{"compound": "sapphire (aluminium oxide)", "system": "Cl(O)-Cl(O), charge +1, spin 1/2, about C1 symmetry, nucleus: Cl with 3 Al at 2.13 to 2.31 Å, part of the defect, 2.79 Å from the atom with the most spin", "method": "r²SCAN on HSE06 geometries", "remark": "this charge is never the stable one", "³⁵Cl quadrupole coupling constant [MHz]": -13.6, "integrated spin magnetization in the atom's Voronoi volume [electrons]": 0.000}
{"compound": "m-zirconium oxide", "system": "Cl(O)-Ca(Zr), charge -2, spin 1/2, on the O site with 3 Zr at a mean 2.09 Å, about C1 symmetry, nucleus: Cl with 2 Zr at 2.44 to 2.47 Å, 3 O at 2.62 to 2.78 Å and 1 Ca at 2.66 Å, part of the defect, 2.47 Å from the atom with the most spin", "method": "PBEsol on HSE06 geometries", "³⁵Cl quadrupole coupling constant [MHz]": -13.2, "integrated spin magnetization in the atom's Voronoi volume [electrons]": 0.012}